Simulation summary

Task: estimate the r2SCAN result for the triclinic Ba2 Ca1 O6 Re1 (111) surface (space group No. 2) (terminated by half a layer of Ca, with Ba beneath).
Answer: scalar surface stress ½ Tr f (positive if tensile) 0.7 N/m

Task: estimate the r2SCAN result for the (010) surface of La2Al2Ge3 (space group C2/m) (ending in La2Al2Ge3 over La2Al2Ge3).
Answer: scalar surface stress ½ Tr f (positive if tensile) 0.8 N/m

Q: What does r2SCAN give for the cubic Laves phase GdIr<sub>2</sub> (100) surface (terminated by half a layer of Gd, with 2 Ir beneath)?
A: The scalar surface stress ½ Tr f (positive if tensile) is 1.8 N/m.

Q: What does r2SCAN give for the orthorhombic In2 La1 Pd1 (021) surface (space group No. 63) (La-terminated, with In beneath)?
A: The scalar surface stress ½ Tr f (positive if tensile) is 1.3 N/m.

Task: estimate the r2SCAN result for the orthorhombic Sb1 Sc2 Se1 (101) surface (space group No. 62) (Se-terminated, with Sc beneath).
Answer: scalar surface stress ½ Tr f (positive if tensile) 0.9 N/m

Q: What does r2SCAN give for the triclinic Ba2 Bi1 O6 Zr1 (010) surface (space group No. 2) (terminated by half a layer of Bi, with O beneath)?
A: The scalar surface stress ½ Tr f (positive if tensile) is 1.0 N/m.

Task: estimate the r2SCAN result for the orthorhombic Ga1 Ni1 Tm1 (001) surface (space group No. 62) (Tm-terminated, with Ni beneath).
Answer: scalar surface stress ½ Tr f (positive if tensile) 1.9 N/m

Q: What does r2SCAN give for the (110) surface of Sr11In3Ga4 (space group Fm-3m) (ending in 2 In over 2 Sr and 4 Sr)?
A: The scalar surface stress ½ Tr f (positive if tensile) is 0.4 N/m.

Q: What does r2SCAN give for the tetragonal Ca4 In2 N1 (103) surface (space group No. 141) (Ca<sub>2</sub>In-terminated, with Ca<sub>2</sub>InN beneath)?
A: The scalar surface stress ½ Tr f (positive if tensile) is 0.5 N/m.

Task: estimate the r2SCAN result for the monoclinic As1 Np1 S1 (010) surface (space group No. 11) (As1 Np1 S1-terminated, with As1 Np1 S1 beneath).
Answer: scalar surface stress ½ Tr f (positive if tensile) 0.6 N/m

Q: What does r2SCAN give for the A15 elemental chromium (111) surface (terminated by half a layer of Cr, with Cr beneath)?
A: The scalar surface stress ½ Tr f (positive if tensile) is 3.4 N/m.

Q: What does r2SCAN give for the triclinic AgScCr<sub>2</sub>O<sub>8</sub>·2H<sub>2</sub>O (01-1) surface (space group No. 2) (H-terminated, with half a layer of Ag and OH beneath)?
A: The scalar surface stress ½ Tr f (positive if tensile) is -0.7 N/m.

Q: What does r2SCAN give for the cubic Ca1 Cu4 In1 (100) surface (space group No. 216) (terminated by half a layer of Ca, with 2 Cu beneath)?
A: The scalar surface stress ½ Tr f (positive if tensile) is 1.5 N/m.

Task: estimate the r2SCAN+rVV10 result for a (100)-oriented surface of tetragonal GdTe<sub>2</sub> (gadolinium ditelluride) (space group No. 129) (terminated by half a layer of GdTe<sub>2</sub>, with GdTe<sub>2</sub> beneath).
Answer: scalar surface stress ½ Tr f (positive if tensile) 0.7 N/m

Task: estimate the r2SCAN result for the monoclinic Ca1 O4 Sr1 (100) surface (space group No. 12) (O-terminated, with O and SrCa beneath).
Answer: scalar surface stress ½ Tr f (positive if tensile) 1.6 N/m

Task: estimate the r2SCAN result for the monoclinic Ca5 Zn4 (100) surface (space group No. 12) (Ca-terminated, with Ca and Zn beneath).
Answer: scalar surface stress ½ Tr f (positive if tensile) 0.5 N/m

Q: What does r2SCAN give for the β-tungstia (110) surface (space group No. 60) (WO-terminated, with 2 O beneath)?
A: The scalar surface stress ½ Tr f (positive if tensile) is 1.9 N/m.

Q: What does r2SCAN+rVV10 give for the monoclinic Mg(ClO<sub>4</sub>)<sub>2</sub>·2H<sub>2</sub>O (100) surface (space group No. 12) (O-terminated, with O and 2 H beneath)?
A: The scalar surface stress ½ Tr f (positive if tensile) is 0.1 N/m.

Q: What does r2SCAN give for the (10-10) surface of Mg3Cu2Zn2P4 (space group P-3m1) (ending in half a plane of Mg over CuZnP2)?
A: The scalar surface stress ½ Tr f (positive if tensile) is -0.1 N/m.

Task: estimate the r2SCAN result for the orthorhombic Ca3 Si4 Zn4 (100) surface (space group No. 71) (Ca3 Si4 Zn4-terminated, with Ca3 Si4 Zn4 beneath).
Answer: scalar surface stress ½ Tr f (positive if tensile) 0.9 N/m

Q: What does r2SCAN+rVV10 give for the tetragonal La5 Te4 Zn1 (310) surface (space group No. 87) (La5 Te4 Zn1-terminated, with La5 Te4 Zn1 beneath)?
A: The scalar surface stress ½ Tr f (positive if tensile) is 1.0 N/m.

Task: estimate the r2SCAN result for the (010) surface of Mg2Nb2O7 (space group C2/m) (ending in MgO2 over Nb2O3).
Answer: scalar surface stress ½ Tr f (positive if tensile) 1.0 N/m

Task: estimate the r2SCAN result for the (10-3) surface of CuAl (space group P21/m) (ending in CuAl over CuAl).
Answer: scalar surface stress ½ Tr f (positive if tensile) 3.0 N/m

Task: estimate the r2SCAN result for the tetragonal Ge2 La1 Ru2 (101) surface (space group No. 139) (terminated by half a layer of La, with Ru beneath).
Answer: scalar surface stress ½ Tr f (positive if tensile) 0.7 N/m